Relaxed structures from a DFT study of these cases:
- an N dangling bond (backed by three Ga) with added F near the interface of SiO2 on the polar faces of GaN
- an N dangling bond (backed by three Ga) near the interface of SiO2 on the polar faces of GaN

They can include metastable forms and reference structures, such as a clean host or a free molecule. Learned potentials proposed many of the starting structures, and made any amorphous part.

A periodic cell (FGa79H5N75O73Si33, charge +2), relaxed in r2SCAN:
266
Lattice="11.4786 0 0 -0.4415 11.4701 0 0.483 -0.349 25.1699" pbc="T T T"
N 2.324 8.83 0.444
N 8.469 7.212 0.508
N 4.588 11.129 0.611
N 9.39 4.196 0.696
N 6.248 4.895 0.741
N 3.213 5.729 0.688
N 0.128 6.479 0.701
N 5.427 8.026 0.694
N 1.877 0.486 0.814
N 10.718 9.571 0.811
N 10.329 1.2 0.879
N 7.205 1.936 0.892
N 7.718 10.366 0.851
N 4.109 2.735 0.964
N 1.024 3.492 1.011
Ga 10.265 7.744 1.234
Ga 4.078 9.354 1.217
Ga 3.706 0.896 1.336
Ga 8.016 5.446 1.257
Ga 1.884 7.064 1.258
Ga 7.211 8.557 1.325
Ga 1.043 10.094 1.278
Ga 6.759 0.125 1.384
Ga 8.991 2.44 1.417
Ga 11.091 4.784 1.39
Ga 4.994 6.22 1.355
Ga 0.558 1.669 1.526
Ga 5.887 3.195 1.511
Ga 2.819 4.029 1.495
Ga 9.461 10.898 1.469
N 10.261 7.78 3.237
N 4.099 9.323 3.223
N 6.756 0.128 3.346
N 3.679 0.898 3.327
N 11.149 4.732 3.343
N 8.064 5.5 3.256
N 4.987 6.263 3.307
N 1.905 7.047 3.253
N 7.199 8.54 3.283
N 1.03 10.079 3.262
N 0.587 1.679 3.441
N 8.96 2.442 3.381
N 5.874 3.196 3.432
N 2.785 3.989 3.415
N 9.425 10.853 3.404
Ga 0.128 6.535 3.911
Ga 8.517 7.265 3.933
Ga 5.422 8.056 3.919
Ga 2.353 8.822 3.921
Ga 10.752 9.547 3.932
Ga 1.922 0.373 3.97
Ga 10.288 1.17 4.029
Ga 7.199 1.905 4.003
Ga 4.099 2.675 4.014
Ga 1.007 3.478 4.012
Ga 9.374 4.24 3.968
Ga 6.318 5.003 3.974
Ga 3.226 5.788 3.968
Ga 7.644 10.32 3.963
Ga 4.548 11.085 3.955
N 1.901 0.382 5.925
N 7.18 1.919 5.944
N 1.004 3.466 5.945
N 9.376 4.246 5.922
N 6.309 5.006 5.928
N 3.236 5.77 5.916
N 0.134 6.527 5.888
N 8.512 7.279 5.901
N 5.431 8.052 5.897
N 2.354 8.832 5.893
N 10.754 9.561 5.894
N 7.642 10.326 5.923
N 4.55 11.093 5.924
N 10.29 1.165 5.976
N 4.085 2.693 5.965
Ga 8.943 2.454 6.545
Ga 11.152 4.737 6.538
Ga 1.91 7.048 6.512
Ga 10.274 7.798 6.538
Ga 9.418 10.82 6.548
Ga 6.76 0.13 6.568
Ga 3.657 0.892 6.565
Ga 0.599 1.672 6.574
Ga 5.867 3.22 6.56
Ga 2.76 3.997 6.564
Ga 8.057 5.514 6.595
Ga 4.993 6.279 6.58
Ga 7.193 8.552 6.569
Ga 4.117 9.315 6.572
Ga 1.018 10.084 6.58
N 1.936 7.045 8.448
N 6.771 0.134 8.526
N 3.648 0.897 8.515
N 0.613 1.666 8.531
N 8.927 2.451 8.471
N 5.851 3.225 8.507
N 2.723 4.008 8.513
N 11.148 4.714 8.488
N 4.996 6.269 8.549
N 10.27 7.797 8.495
N 7.204 8.553 8.536
N 4.135 9.312 8.549
N 9.442 10.806 8.497
N 8.038 5.506 8.56
N 1.022 10.09 8.56
Ga 10.276 1.167 9.026
Ga 0.163 6.52 9.005
Ga 7.172 1.94 9.14
Ga 4.062 2.718 9.07
Ga 9.378 4.214 9.14
Ga 4.554 11.126 9.136
Ga 1.915 0.395 9.246
Ga 0.981 3.45 9.201
Ga 6.273 4.976 9.25
Ga 3.222 5.769 9.178
Ga 8.519 7.281 9.205
Ga 5.469 8.027 9.218
Ga 2.346 8.8 9.151
Ga 10.753 9.542 9.22
Ga 7.682 10.336 9.175
N 10.236 1.184 10.9
N 0.234 6.525 10.875
N 3.991 2.759 10.954
N 7.13 1.953 11.085
N 9.366 4.204 11.075
N 3.234 5.764 11.119
N 2.385 8.802 11.105
N 7.747 10.362 11.121
N 4.54 11.151 11.113
N 0.902 3.429 11.232
N 8.517 7.267 11.177
N 5.491 8.05 11.233
N 1.934 0.409 11.297
N 6.223 4.949 11.256
N 10.794 9.486 11.255
Ga 4.142 9.347 11.512
Ga 11.108 4.846 11.628
Ga 6.805 0.159 11.715
Ga 0.429 1.562 11.741
Ga 8.924 2.414 11.681
Ga 5.727 3.115 11.745
Ga 10.349 7.6 11.695
Ga 9.537 10.909 11.696
Ga 3.757 1.045 11.765
Ga 2.726 3.991 11.787
Ga 8.021 5.451 11.777
Ga 1.901 7.013 11.766
Ga 7.277 8.615 11.899
Ga 1.092 10.043 11.933
Ga 4.936 6.271 11.973
O 10.64 6.061 13.062
O 10.972 0.339 13.19
O 4.892 2.026 13.2
H 2.749 3.945 13.321
H 1.69 6.917 13.292
O 8.925 1.969 13.433
O 6.199 11.265 13.442
O 8.194 5.301 13.558
O 7.413 8.912 13.688
O 1.447 9.756 13.67
O 4.823 6.368 13.787
Si 9.822 0.921 14.267
Si 9.611 5.578 14.256
Si 7.08 10.331 14.416
O 8.509 11.096 14.73
Si 4.966 2.413 14.813
O 6.056 3.632 14.857
O 10.159 4.234 14.931
O 3.138 8.05 14.852
Si 2.38 9.484 14.945
O 3.559 10.614 14.936
Si 3.926 6.657 15.105
O 2.807 5.46 15.248
O 3.504 2.896 15.303
O 9.63 6.822 15.283
O 10.57 1.672 15.479
O 5.433 1.18 15.73
O 0.981 3.477 15.668
O 6.105 10.221 15.715
Si 10.89 3.2 15.937
Si 2.487 4.007 15.907
O 7.359 5.853 16.011
Si 4.737 11.06 15.972
Si 6.774 4.321 16.151
O 1.548 9.551 16.309
Si 8.512 6.949 16.437
O 4.749 6.773 16.528
O 8.189 8.53 16.637
O 7.907 3.307 16.682
O 10.505 9.873 16.837
O 5.611 4.443 17.28
O 10.345 3.369 17.465
O 2.638 4.146 17.481
Si 0.487 9.572 17.506
Si 9.026 9.654 17.476
O 4.214 10.783 17.473
O 8.116 10.979 17.657
Si 5.255 5.929 17.852
O 9.102 6.473 17.864
Si 8.811 3.21 18.038
O 0.494 8.13 18.265
O 0.91 10.752 18.55
O 6.588 6.433 18.671
O 8.563 1.823 18.805
Si 2.734 4.867 18.908
O 4.051 5.819 18.918
Si 4.872 -0.192 19.002
Si 8.005 0.318 18.968
O 9.377 9.198 18.998
O 6.414 0.264 19.112
O 8.335 4.363 19.081
Si 8.12 5.972 19.056
O 1.435 5.784 19.194
O 3.984 1.144 19.258
Si 0.967 7.286 19.568
O 2.888 3.638 19.92
O 4.031 10.04 19.998
Si 1.19 -0.163 20.074
O 2.25 8.044 20.193
O 1.633 1.382 20.265
Si 3.106 2.082 20.253
O 8.141 11.087 20.319
Si 9.418 10.104 20.351
O 8.581 6.617 20.456
O 10.692 11.082 20.501
O 11.217 7.146 20.638
Si 2.867 9.354 20.91
O 1.694 10.456 21.072
Si 9.754 7.371 21.281
O 9.438 8.951 21.472
O 3.939 2.188 21.64
O 5.387 0.067 22.325
O 3.263 8.868 22.423
Si 4.81 1.497 22.778
O 9.665 6.769 22.814
O 2.362 5.187 23.4
O 5.722 8.979 23.416
O 1.098 1.007 23.536
O 6.024 2.27 23.548
O 4.93 4.476 23.48
O 11.048 4.62 23.507
O 1.1 7.669 23.531
O 9.784 2.227 23.629
O 8.378 4.421 23.632
O 6.981 6.552 23.658
O 7.778 -0.232 23.821
O 4.312 6.921 23.814
O 8.283 8.632 23.845
Si 2.331 8.658 23.753
O 9.898 10.633 23.835
Ga 5.592 10.715 23.792
O 3.706 1.029 23.93
Ga 6.621 4.046 23.947
Ga 0.768 5.9 23.881
Si 8.539 7.05 23.931
O 1.744 10.16 23.896
Ga 10.869 0.876 24.049
Si 9.809 3.772 24.028
Si 3.777 5.4 24.046
Si 5.764 7.575 24.089
Si 2.315 0.258 24.203
Si 8.431 10.168 24.243
F 1.64 3.128 24.74
H 7.67 1.548 25.035
H 11.144 9.332 24.961
H 4.642 2.428 25.117

A periodic cell (FGa79H5N75O73Si33, charge +3, net moment 1 μB), relaxed in r2SCAN:
266
Lattice="11.4786 0 0 -0.4415 11.4701 0 0.483 -0.349 25.1699" pbc="T T T"
N 2.353 8.83 0.41
N 8.519 7.23 0.514
N 4.614 11.143 0.586
N 9.435 4.211 0.69
N 3.263 5.73 0.688
N 0.175 6.474 0.694
N 5.458 8.046 0.676
N 1.895 0.486 0.796
N 6.313 4.968 0.768
N 10.746 9.577 0.809
N 7.744 10.38 0.841
N 10.35 1.203 0.864
N 7.237 1.963 0.858
N 4.147 2.747 0.907
N 1.065 3.486 1.011
Ga 10.322 7.75 1.242
Ga 4.101 9.373 1.208
Ga 3.728 0.912 1.314
Ga 8.095 5.471 1.307
Ga 1.923 7.067 1.256
Ga 7.246 8.577 1.331
Ga 1.071 10.095 1.281
Ga 6.787 0.152 1.371
Ga 9.024 2.452 1.416
Ga 11.142 4.783 1.4
Ga 5.021 6.259 1.392
Ga 0.578 1.671 1.525
Ga 5.922 3.225 1.464
Ga 2.856 4.025 1.497
Ga 9.488 10.905 1.472
N 1.94 7.06 3.244
N 10.299 7.791 3.236
N 4.128 9.34 3.207
N 6.786 0.151 3.326
N 3.708 0.92 3.298
N 11.187 4.745 3.345
N 8.108 5.518 3.271
N 5.018 6.285 3.319
N 7.232 8.556 3.277
N 1.064 10.09 3.255
N 0.615 1.69 3.433
N 8.993 2.46 3.371
N 5.906 3.221 3.388
N 2.821 4.003 3.408
N 9.455 10.867 3.398
Ga 0.164 6.547 3.913
Ga 8.553 7.288 3.937
Ga 5.455 8.081 3.917
Ga 2.384 8.835 3.915
Ga 10.781 9.564 3.925
Ga 4.577 11.109 3.933
Ga 1.952 0.391 3.955
Ga 10.315 1.186 4.026
Ga 7.227 1.932 3.986
Ga 4.139 2.693 3.997
Ga 1.04 3.487 4.007
Ga 9.414 4.252 3.976
Ga 6.353 5.016 3.969
Ga 3.254 5.803 3.97
Ga 7.672 10.344 3.954
N 1.931 0.402 5.91
N 7.21 1.942 5.928
N 4.122 2.71 5.948
N 1.033 3.479 5.938
N 9.408 4.261 5.925
N 6.342 5.02 5.919
N 3.264 5.788 5.916
N 0.167 6.541 5.893
N 8.543 7.295 5.901
N 5.466 8.071 5.889
N 2.384 8.845 5.891
N 10.78 9.577 5.887
N 7.67 10.346 5.912
N 4.581 11.115 5.902
N 10.318 1.183 5.972
Ga 6.793 0.154 6.545
Ga 3.688 0.911 6.54
Ga 8.971 2.468 6.539
Ga 2.79 4.005 6.541
Ga 11.182 4.747 6.531
Ga 1.94 7.061 6.51
Ga 10.304 7.814 6.524
Ga 4.155 9.338 6.539
Ga 1.044 10.105 6.548
Ga 9.446 10.839 6.534
Ga 0.627 1.687 6.56
Ga 5.9 3.236 6.551
Ga 8.09 5.526 6.587
Ga 5.03 6.293 6.556
Ga 7.228 8.572 6.555
N 6.803 0.159 8.508
N 3.673 0.919 8.498
N 0.638 1.689 8.528
N 8.954 2.468 8.472
N 5.881 3.248 8.507
N 2.752 4.02 8.493
N 11.172 4.732 8.49
N 5.032 6.289 8.533
N 1.958 7.066 8.473
N 10.293 7.815 8.489
N 7.235 8.575 8.528
N 4.174 9.341 8.524
N 1.04 10.12 8.54
N 9.466 10.83 8.491
N 8.066 5.521 8.563
Ga 10.299 1.188 9.017
Ga 4.089 2.738 9.049
Ga 0.162 6.534 8.979
Ga 7.198 1.96 9.128
Ga 9.401 4.229 9.137
Ga 3.274 5.763 9.12
Ga 2.387 8.861 9.066
Ga 4.589 11.16 9.098
Ga 1.939 0.42 9.208
Ga 1.008 3.476 9.181
Ga 6.302 5 9.237
Ga 8.541 7.298 9.186
Ga 5.5 8.051 9.179
Ga 10.77 9.563 9.188
Ga 7.705 10.362 9.156
N 10.266 1.201 10.902
N 4.011 2.782 10.936
N 0.229 6.541 10.894
N 7.148 1.971 11.085
N 9.386 4.218 11.086
N 3.262 5.777 11.113
N 2.423 8.863 11.071
N 7.767 10.382 11.111
N 4.566 11.184 11.076
N 0.934 3.454 11.222
N 8.541 7.274 11.168
N 5.515 8.072 11.208
N 10.812 9.496 11.233
N 1.957 0.418 11.31
N 6.223 4.986 11.287
Ga 1.953 7.067 11.348
Ga 4.201 9.39 11.473
Ga 11.123 4.839 11.646
Ga 6.829 0.174 11.709
Ga 3.782 1.064 11.722
Ga 0.462 1.595 11.692
Ga 8.944 2.421 11.678
Ga 5.744 3.13 11.716
Ga 10.348 7.632 11.694
Ga 9.554 10.921 11.68
Ga 2.746 3.986 11.796
Ga 8.043 5.463 11.771
Ga 4.948 6.33 11.948
Ga 7.31 8.63 11.865
Ga 1.086 10.061 11.887
O 10.7 6.057 13.106
O 10.943 0.268 13.208
O 4.886 2 13.182
H 2.827 3.977 13.317
O 8.897 1.919 13.422
O 6.141 11.162 13.409
O 8.212 5.326 13.558
O 1.447 9.488 13.598
O 7.443 8.856 13.668
O 4.548 6.716 13.753
Si 9.786 0.867 14.258
Si 9.63 5.564 14.263
Si 7.059 10.263 14.383
O 8.445 11.071 14.746
Si 4.937 2.334 14.792
O 5.994 3.585 14.893
O 10.144 4.2 14.938
O 3.577 10.368 14.899
Si 2.221 9.521 14.974
Si 3.887 6.54 15.188
O 3.47 2.767 15.327
O 2.824 5.329 15.269
O 9.624 6.776 15.335
O 2.697 7.854 15.358
O 10.525 1.618 15.481
O 5.383 1.058 15.663
O 0.949 3.399 15.681
O 6.08 10.106 15.684
Si 10.848 3.141 15.936
Si 2.463 3.872 15.933
Si 4.728 10.946 15.944
O 7.335 5.768 16.039
H 2.081 7.57 16.059
Si 6.747 4.24 16.186
O 1.356 9.794 16.268
Si 8.48 6.875 16.466
O 4.74 6.7 16.557
O 7.869 3.211 16.698
O 8.088 8.438 16.673
O 10.337 9.864 16.804
O 5.586 4.369 17.32
O 4.158 10.718 17.436
O 10.312 3.311 17.469
O 2.613 4.069 17.498
Si 0.309 9.631 17.494
Si 8.877 9.612 17.482
O 7.92 10.9 17.666
Si 5.241 5.845 17.907
O 9.075 6.415 17.897
Si 8.786 3.133 18.05
O 0.501 8.128 18.114
O 0.698 10.751 18.584
O 6.562 6.359 18.718
O 8.543 1.743 18.812
Si 4.747 -0.16 18.949
Si 2.663 4.841 18.903
O 4.005 5.762 18.932
Si 7.869 0.285 18.971
O 9.32 9.201 18.994
O 6.271 0.353 19.087
O 3.792 1.15 19.116
O 8.305 4.287 19.089
O 1.388 5.818 19.094
Si 8.103 5.895 19.089
Si 0.918 7.318 19.483
O 2.735 3.634 19.947
O 3.916 10.113 19.991
Si 1.021 -0.17 20.115
O 2.187 8.084 20.118
O 1.465 1.377 20.231
Si 2.938 2.055 20.173
O 7.967 11.014 20.314
Si 9.282 10.085 20.366
O 8.565 6.532 20.491
O 11.159 7.213 20.535
O 10.531 11.089 20.568
Si 2.773 9.378 20.895
O 1.568 10.449 21.07
Si 9.724 7.36 21.266
O 3.794 2.059 21.54
O 9.316 8.914 21.461
O 5.479 0.079 22.291
O 3.216 8.885 22.39
Si 4.689 1.412 22.664
O 9.722 6.796 22.813
O 5.907 2.316 23.326
O 2.437 5.129 23.393
O 5.7 8.969 23.373
O 1.086 1 23.508
O 11.125 4.59 23.48
O 1.127 7.617 23.496
O 9.787 2.233 23.633
O 5.007 4.351 23.55
O 8.491 4.487 23.586
O 7.028 6.522 23.669
O 4.416 6.827 23.748
Si 2.307 8.655 23.741
O 7.793 -0.239 23.802
O 9.906 10.615 23.807
Ga 5.61 10.705 23.794
O 3.686 0.946 23.869
Ga 0.843 5.856 23.892
O 8.248 8.618 23.852
O 1.667 10.132 23.887
Ga 10.862 0.867 24.045
Si 9.88 3.775 24.033
Ga 6.753 4.484 23.998
Si 8.616 7.06 23.952
Si 3.835 5.343 24.064
Si 5.793 7.589 24.086
Si 2.276 0.229 24.196
Si 8.443 10.164 24.241
F 1.684 3.095 24.737
H 7.742 1.576 25.003
H 11.171 9.341 24.961
H 4.659 2.457 25.061

A periodic cell (FGa79H5N75O73Si33, charge +4), relaxed in r2SCAN:
266
Lattice="11.4786 0 0 -0.4415 11.4701 0 0.483 -0.349 25.1699" pbc="T T T"
N 2.325 8.833 0.44
N 8.469 7.215 0.51
N 4.589 11.133 0.61
N 9.391 4.198 0.696
N 6.25 4.901 0.739
N 3.214 5.732 0.687
N 0.129 6.482 0.695
N 5.427 8.03 0.69
N 1.879 0.491 0.812
N 10.719 9.573 0.812
N 10.329 1.201 0.878
N 7.205 1.94 0.889
N 7.718 10.368 0.852
N 4.109 2.738 0.959
N 1.028 3.495 1.006
Ga 10.264 7.747 1.232
Ga 4.079 9.357 1.213
Ga 3.707 0.899 1.335
Ga 8.019 5.45 1.257
Ga 1.884 7.067 1.253
Ga 7.211 8.56 1.323
Ga 1.043 10.098 1.276
Ga 6.76 0.129 1.382
Ga 8.991 2.442 1.414
Ga 11.091 4.787 1.385
Ga 4.995 6.227 1.354
Ga 0.557 1.67 1.522
Ga 5.888 3.199 1.505
Ga 2.823 4.032 1.495
Ga 9.46 10.899 1.468
N 10.265 7.782 3.239
N 4.101 9.326 3.223
N 6.759 0.131 3.345
N 3.682 0.902 3.327
N 11.154 4.735 3.342
N 8.068 5.502 3.258
N 4.99 6.266 3.308
N 1.908 7.05 3.252
N 7.202 8.543 3.283
N 1.034 10.082 3.262
N 0.59 1.683 3.439
N 8.964 2.444 3.381
N 5.877 3.199 3.429
N 2.789 3.992 3.417
N 9.428 10.856 3.405
Ga 0.134 6.537 3.912
Ga 8.521 7.267 3.934
Ga 5.426 8.058 3.92
Ga 2.357 8.824 3.921
Ga 10.757 9.549 3.933
Ga 1.927 0.375 3.97
Ga 10.292 1.172 4.031
Ga 7.203 1.906 4.002
Ga 4.105 2.676 4.014
Ga 1.013 3.481 4.013
Ga 9.38 4.242 3.969
Ga 6.323 5.004 3.974
Ga 3.23 5.791 3.969
Ga 7.648 10.322 3.964
Ga 4.552 11.086 3.955
N 1.904 0.386 5.927
N 7.185 1.921 5.944
N 1.008 3.469 5.949
N 9.382 4.249 5.924
N 6.312 5.008 5.93
N 3.238 5.773 5.921
N 0.138 6.529 5.891
N 8.516 7.281 5.903
N 5.434 8.054 5.899
N 2.356 8.835 5.896
N 10.758 9.563 5.897
N 7.645 10.328 5.923
N 4.553 11.096 5.924
N 10.295 1.168 5.977
N 4.089 2.696 5.966
Ga 8.946 2.457 6.548
Ga 11.155 4.741 6.542
Ga 1.912 7.052 6.513
Ga 10.276 7.802 6.54
Ga 6.763 0.134 6.569
Ga 3.66 0.896 6.567
Ga 0.601 1.675 6.58
Ga 5.872 3.222 6.562
Ga 2.765 3.999 6.565
Ga 8.06 5.517 6.597
Ga 4.997 6.282 6.581
Ga 7.195 8.556 6.572
Ga 4.119 9.32 6.573
Ga 1.02 10.089 6.584
Ga 9.419 10.825 6.551
N 6.776 0.135 8.527
N 3.652 0.901 8.518
N 0.618 1.67 8.537
N 8.932 2.454 8.474
N 5.856 3.226 8.509
N 2.728 4.011 8.522
N 11.155 4.718 8.497
N 1.94 7.05 8.457
N 10.275 7.799 8.499
N 7.208 8.555 8.538
N 9.446 10.809 8.5
N 8.044 5.507 8.561
N 4.999 6.271 8.554
N 4.138 9.315 8.55
N 1.026 10.095 8.565
Ga 10.281 1.169 9.033
Ga 0.166 6.524 9.009
Ga 7.178 1.94 9.144
Ga 4.07 2.717 9.072
Ga 9.382 4.215 9.146
Ga 4.559 11.129 9.139
Ga 0.985 3.45 9.209
Ga 3.228 5.771 9.171
Ga 8.524 7.282 9.209
Ga 5.474 8.032 9.221
Ga 2.353 8.809 9.153
Ga 10.757 9.546 9.227
Ga 7.688 10.338 9.18
Ga 1.919 0.399 9.255
Ga 6.28 4.976 9.253
N 10.241 1.189 10.905
N 0.239 6.53 10.885
N 3.992 2.763 10.959
N 7.134 1.954 11.087
N 9.374 4.205 11.081
N 3.235 5.768 11.131
N 2.392 8.811 11.112
N 7.751 10.362 11.126
N 4.545 11.157 11.111
N 8.523 7.267 11.177
N 5.494 8.053 11.232
N 1.938 0.415 11.303
N 0.907 3.432 11.252
N 6.229 4.949 11.257
N 10.796 9.489 11.257
Ga 4.153 9.357 11.525
Ga 11.109 4.85 11.646
Ga 6.807 0.163 11.724
Ga 8.926 2.415 11.691
Ga 1.907 7.027 11.747
Ga 10.348 7.608 11.71
Ga 9.537 10.913 11.706
Ga 3.761 1.045 11.774
Ga 0.428 1.559 11.762
Ga 5.735 3.116 11.755
Ga 2.732 3.991 11.775
Ga 8.025 5.454 11.784
Ga 7.28 8.614 11.902
Ga 1.089 10.052 11.939
Ga 4.953 6.278 11.97
O 10.65 6.073 13.071
O 10.974 0.343 13.194
O 4.902 2.014 13.195
H 2.771 3.977 13.323
H 1.713 6.936 13.293
O 8.907 1.946 13.434
O 6.187 11.214 13.436
O 8.203 5.298 13.559
O 7.413 8.886 13.692
O 1.432 9.746 13.672
O 4.829 6.38 13.781
Si 9.814 0.91 14.276
Si 9.618 5.576 14.266
Si 7.082 10.303 14.426
O 8.509 11.075 14.718
Si 4.971 2.396 14.813
O 3.089 8.014 14.838
O 6.051 3.622 14.859
O 10.174 4.221 14.912
Si 2.365 9.471 14.947
O 3.566 10.573 14.929
Si 3.916 6.64 15.092
O 2.804 5.423 15.181
O 3.499 2.871 15.29
O 9.633 6.811 15.297
O 10.55 1.661 15.489
O 5.431 1.155 15.719
O 0.979 3.443 15.662
O 6.105 10.2 15.721
Si 10.883 3.188 15.939
Si 2.479 3.982 15.885
O 7.35 5.85 16.01
Si 4.734 11.035 15.973
Si 6.772 4.315 16.154
O 1.541 9.546 16.312
Si 8.506 6.944 16.444
O 4.721 6.751 16.519
O 8.183 8.525 16.634
O 7.907 3.304 16.68
O 10.497 9.867 16.835
O 5.605 4.436 17.279
O 2.637 4.199 17.448
O 10.342 3.376 17.463
Si 0.476 9.57 17.509
Si 9.018 9.649 17.478
O 4.206 10.765 17.47
O 8.107 10.975 17.653
Si 5.253 5.92 17.854
O 9.094 6.472 17.872
Si 8.809 3.209 18.039
O 0.493 8.128 18.268
O 0.898 10.749 18.552
O 6.58 6.431 18.669
O 8.566 1.819 18.801
Si 2.724 4.88 18.897
O 4.044 5.827 18.917
Si 4.869 -0.197 18.995
Si 8.001 0.318 18.963
O 9.373 9.195 18.999
O 6.406 0.27 19.099
O 8.325 4.359 19.082
Si 8.112 5.967 19.063
O 3.969 1.132 19.245
O 1.427 5.785 19.204
Si 0.957 7.287 19.575
O 2.879 3.625 19.877
O 4.034 10.042 20.005
Si 1.175 -0.166 20.074
Si 3.09 2.073 20.23
O 2.243 8.046 20.199
O 1.616 1.381 20.26
O 8.129 11.085 20.316
Si 9.404 10.101 20.353
O 8.572 6.608 20.466
O 10.683 11.073 20.514
O 11.21 7.153 20.646
Si 2.863 9.359 20.905
O 1.692 10.463 21.072
Si 9.744 7.373 21.282
O 9.416 8.949 21.477
O 3.914 2.188 21.624
O 5.419 0.095 22.317
O 3.262 8.878 22.426
Si 4.793 1.51 22.76
O 9.673 6.776 22.823
O 2.36 5.181 23.4
O 5.702 8.984 23.413
O 1.094 1.019 23.542
O 5.998 2.301 23.532
O 4.933 4.481 23.473
O 11.057 4.605 23.505
O 1.104 7.666 23.523
O 9.767 2.221 23.641
O 8.389 4.434 23.629
O 6.979 6.543 23.659
O 7.776 -0.23 23.823
O 4.319 6.915 23.803
O 8.255 8.628 23.85
Si 2.326 8.664 23.753
O 9.898 10.624 23.84
Ga 5.589 10.722 23.794
O 3.708 1.015 23.915
Ga 6.634 4.085 23.941
Ga 0.763 5.9 23.868
Si 8.539 7.048 23.93
O 1.727 10.16 23.897
Ga 10.862 0.872 24.035
Si 9.811 3.769 24.026
Si 3.773 5.401 24.046
Si 5.767 7.577 24.084
Si 2.309 0.259 24.198
Si 8.427 10.165 24.241
F 1.653 3.132 24.74
H 7.679 1.55 25.032
H 11.144 9.335 24.963
H 4.642 2.43 25.112
